{"formula": "wurtzite AlN with Sr on 25% of the cation sites and Zr on 25% of the cation sites", "case": "stress-free, one quasi-random Al24Sr12Zr12N48 cell, single domain", "xc": "HSE06", "remark": "not checked against measurements", "33 component of the piezoelectric stress tensor e [C/m²]": 1.86, "31 component of the piezoelectric stress tensor e [C/m²]": -0.42, "15 component of the piezoelectric stress tensor e [C/m²]": -0.32, "effective piezoelectric stress coefficient e31,f of a clamped film [C/m²]": -1.69}
{"formula": "wurtzite AlN co-doped with Ca (16.7% of cation sites) and Hf (16.7% of cation sites)", "case": "(0001) film, biaxial strain ε = +1%, one Al₃₂Ca₈Hf₈N₄₈ quasirandom cell, no domain walls", "xc": "r²SCAN", "remark": "not checked against measurements", "33 component of the piezoelectric stress tensor e [C/m²]": 1.83, "31 component of the piezoelectric stress tensor e [C/m²]": -0.63, "15 component of the piezoelectric stress tensor e [C/m²]": -0.23, "effective piezoelectric stress coefficient e31,f of a clamped film [C/m²]": -1.61}
{"formula": "wurtzite GaN with Mg on 25% of the cation sites and Ti on 25% of the cation sites", "case": "stress-free, one quasi-random Ga24Mg12Ti12N48 cell, single domain", "xc": "PBEsol", "remark": "not checked against measurements", "33 component of the piezoelectric stress tensor e [C/m²]": 1.36, "31 component of the piezoelectric stress tensor e [C/m²]": -0.44, "15 component of the piezoelectric stress tensor e [C/m²]": -0.22, "effective piezoelectric stress coefficient e31,f of a clamped film [C/m²]": -1.09}
{"formula": "wurtzite GaN co-doped with Mg (6.25% of cation sites) and Mo (2.08% of cation sites)", "case": "single-domain, fully relaxed Ga₄₄Mg₃MoN₄₈ supercell, one special quasi-random structure", "xc": "r²SCAN", "remark": "not checked against measurements", "33 component of the piezoelectric stress tensor e [C/m²]": 0.78, "31 component of the piezoelectric stress tensor e [C/m²]": -0.42, "15 component of the piezoelectric stress tensor e [C/m²]": -0.26, "effective piezoelectric stress coefficient e31,f of a clamped film [C/m²]": -0.62}
{"formula": "Ce-substituted Pca2₁ ZrO₂, 6.25% of cation sites", "case": "film orientation (001), biaxial strain -2%, alloy model: one Zr₃₀Ce₂O₆₄ SQS, domain state: single, tensor axes: 1 = long axis, 3 = P direction from the fluorite reference", "xc": "PBEsol", "remark": "not checked against measurements", "33 component of the piezoelectric stress tensor e [C/m²]": -1.01, "31 component of the piezoelectric stress tensor e [C/m²]": -0.71, "32 component of the piezoelectric stress tensor e [C/m²]": -1.87, "15 component of the piezoelectric stress tensor e [C/m²]": -0.01, "24 component of the piezoelectric stress tensor e [C/m²]": 0.91}
{"formula": "wurtzite AlN co-doped with Li (12.5% of cation sites) and P (12.5% of cation sites)", "case": "single-domain, fully relaxed Al₃₆Li₆P₆N₄₈ supercell, one special quasi-random structure", "xc": "r²SCAN+rVV10", "remark": "not checked against measurements", "33 component of the piezoelectric stress tensor e [C/m²]": 1.55, "31 component of the piezoelectric stress tensor e [C/m²]": -0.60, "15 component of the piezoelectric stress tensor e [C/m²]": -0.34, "effective piezoelectric stress coefficient e31,f of a clamped film [C/m²]": -1.17}
{"formula": "wurtzite GaN co-doped with Zn (8.33% of cation sites) and Nb (4.17% of cation sites)", "case": "single-domain, fully relaxed Ga₄₂Zn₄Nb₂N₄₈ supercell, one special quasi-random structure", "xc": "r²SCAN+rVV10", "remark": "not checked against measurements", "33 component of the piezoelectric stress tensor e [C/m²]": 0.87, "31 component of the piezoelectric stress tensor e [C/m²]": -0.42, "15 component of the piezoelectric stress tensor e [C/m²]": -0.29, "effective piezoelectric stress coefficient e31,f of a clamped film [C/m²]": -0.67}
{"formula": "wurtzite GaN with Zn on 12.5% of the cation sites and W on 4.17% of the cation sites", "case": "stress-free, one quasi-random Ga40Zn6W2N48 cell, single domain", "xc": "r²SCAN", "remark": "not checked against measurements", "33 component of the piezoelectric stress tensor e [C/m²]": 0.70, "31 component of the piezoelectric stress tensor e [C/m²]": -0.38, "15 component of the piezoelectric stress tensor e [C/m²]": -0.22, "effective piezoelectric stress coefficient e31,f of a clamped film [C/m²]": -0.57}